DFT results

- Cl on O's site in amorphous InGaZnO4 (cooled at 3 K/ps), at an O site originally bonded to Ga at 1.85 Å, Zn at 1.96 Å, In at 2.16 Å, In at 2.38 Å: DD-PBE0 (remark: a learned potential made the glass; not checked against measurements; one site in one model) (-/+) charge transition level below the CBM -0.35 eV